DFT results

PBE0-D3(BJ) predicts that the gas-phase reaction GaMe2(NH2) → GaMe2 + NH2 has an interatomic distance from gallium to the nitrogen atom of the leaving ligand in the reactant of 1.816 Å, a cumulative Wiberg-Mayer bond order of the leaving ligand to the remaining fragment of 1.05, a compliance-based force constant of the bond that breaks of 359 N/m, a sum of Bader atomic charges over the leaving ligand in the reactant of -0.58 e and a non-ZPE-corrected dissociation energy to fragments in their unrelaxed geometries of 402 kJ mol⁻¹.
PBE0-D3(BJ) predicts that the gas-phase reaction GaMe(NH2)2 → GaMe(NH2) + NH2 (remark: a structure keeps a stray imaginary mode) has an interatomic distance from gallium to the nitrogen atom of the leaving ligand in the reactant of 1.812 Å, a cumulative Wiberg-Mayer bond order of the leaving ligand to the remaining fragment of 0.98, a compliance-based force constant of the bond that breaks of 342 N/m, a sum of Bader atomic charges over the leaving ligand in the reactant of -0.58 e and a non-ZPE-corrected dissociation energy to fragments in their unrelaxed geometries of 389 kJ mol⁻¹.
PBE0-D3(BJ) predicts that the gas-phase reaction GaMe3(NH3) → GaMe3 + NH3 has an interatomic distance from gallium to the nitrogen atom of the leaving ligand in the reactant of 2.189 Å, a cumulative Wiberg-Mayer bond order of the leaving ligand to the remaining fragment of 0.38, a compliance-based force constant of the bond that breaks of 66 N/m, a sum of Bader atomic charges over the leaving ligand in the reactant of 0.10 e and a non-ZPE-corrected dissociation energy to fragments in their unrelaxed geometries of 87 kJ mol⁻¹.
PBE0-D3(BJ) gives the gas-phase reaction Ga(NH2)2(NMe2) → Ga(NH2)(NMe2) + NH2 an interatomic distance from gallium to the nitrogen atom of the leaving ligand in the reactant of 1.818 Å, a cumulative Wiberg-Mayer bond order of the leaving ligand to the remaining fragment of 0.96, a compliance-based force constant of the bond that breaks of 306 N/m, a sum of Bader atomic charges over the leaving ligand in the reactant of -0.56 e and a non-ZPE-corrected dissociation energy to fragments in their unrelaxed geometries of 380 kJ mol⁻¹.